Computed values

formula & symmetry & case & functional & remark & result \\
\hline
Sr4Fe3IrSi4 & P-4m2 & - & SOGGA & - & DOS within ~0.4 eV of E_F 0.806 states/eV per atom \\
MoNbSe4 & Pmma & - & r2SCAN & - & DOS within ~0.4 eV of E_F 0.529 states/eV per atom \\
Ti2Si5C7 & R3m & N substituting for C (site 6 of 7), 14.3% N & WC & doubtful & calculated largest energy gap near the Fermi level 0.643 eV \\
Ba4Zn4N & I4/mmm & - & HSE06 & - & DOS within ~0.4 eV of E_F 0.630 states/eV per atom \\
MnFe2PtNi2 & P4mm & (110) slab, 5.6 Å thick film & N12 & not the ground state; doubtful & spin polarization near the Fermi level -48.29 % \\
L12 VPd3 & - & (111) slab, 6.6 Å thick film & HSE06 & - & DOS within ~0.2 eV of E_F 0.376 states/eV per atom; spin polarization near the Fermi level 15.03 %; maximum local spin moment 2.325 Bohr magnetons \\
MnCrF5 & C2/c & cadmium incorporated on the chromium sublattice, dopant: Cd, 16.7% & r2SCAN & - & total spin moment m_s of the cell 44 Bohr magnetons; maximum local spin moment 4.255 Bohr magnetons \\
PdAu7 & Fm-3m & Pt substituting for Pd, 1 in 4 & r2SCAN & - & cell length a 8.188 Å; doped-site bond distance d_avg, averaged over the 12 nearest neighbours 2.897 Å; atomic volume change ΔΩ/Ω_0 0.057 % \\